r2SCAN+rVV10 gives a NiAl(110)/Ta-terminated tungsten carbide-type TaN(0001) stack an ideal work of separation (W_sep) of 4.67 J/m2, a work of adhesion Wad (at most 2γ_metal) of 4.00 J/m2, a Young–Dupré contact angle of 0 deg and an interface spacing of 2.26 Å.